Simulation summary

r2SCAN+rVV10 predicts that Rb3NpPu3S8 [R-3m] has a calculated E_g (with SOC) of 0.25 eV.
r2SCAN+rVV10 predicts that Tl3Bi2PuSe6 [C2/m] has a calculated E_g (with SOC) of 0.27 eV.
r2SCAN+rVV10 predicts that TlNpCl6 [P-31c] has a calculated E_g (with SOC) of 0.45 eV.